Calculated properties

Task: estimate the DFT-r2SCAN result for intragranular diffusion of Mo in bulk Ir (remark: this method missed its lab check).
Answer: energy of the substitutional Mo above the most stable state of Mo there 0.00 eV and energy of the pair of substitutional Mo and a vacancy on Ir sites above the most stable state of Mo there 1.59 eV